Simulation summary

Compound & Space group & System & Method & Substitution energy [eV] \\
\hline
Mg$_2$HfSnO$_6$ & R3, No. 146 & vanadium replacing hafnium, 1 in 4 & r2SCAN & 4.03 \\